Simulation summary

r²SCAN+U+rVV10 gives MnCu2Br4 (I-42m, No. 121) an energy above hull (E_hull) of 64 meV atom⁻¹ and a mass per unit volume of 4.71 g cm⁻³.